At the LDA level, BiCoRh<sub>2</sub> (No. 139) (up-up-down spin configuration) shows a density of states within about 0.4 eV of the Fermi level of 1.109 states/eV per atom, a spin polarisation near the Fermi level of -13.09 %, a largest spin moment on one atom of 1.497 μB and an energy relative to the parallel start of 57.12 meV per Co atom. According to AM05, ZnMg<sub>2</sub>CdTe<sub>4</sub> (No. 25) has a formation energy of -0.60 eV/atom. According to r2SCAN, W<sub>5</sub>Ti<sub>4</sub>Ta (No. 123) (remark: doubtful) has a shear modulus (Hill average) of 43.36 GPa, a Young's modulus (Hill average) of 121.7 GPa, a Poisson's ratio (Hill average) of 0.403, a longitudinal speed of sound in a polycrystal of 4.469 km/s, a transverse speed of sound in a polycrystal of 1.802 km/s and an elastic Debye temperature of 240.8 K. At the HSE06 level, LuSiO (No. 166) ([11-20], [1-100] shear strain component = +2.25%) shows a mean distance to the nearest neighbour of 2.258 Å, a shortest distance from O to its first shell of neighbours of 2.209 Å and a longest distance from O to its first shell of neighbours of 2.261 Å.